{"compound": "Ag7In5", "space_group": "Imm2, orthorhombic", "method": "PBEsol", "E_form [eV per atom]": -0.02}
{"compound": "TiCl4", "space_group": "P2/c", "method": "HSE06", "calculated E_g (direct) [eV]": 3.767}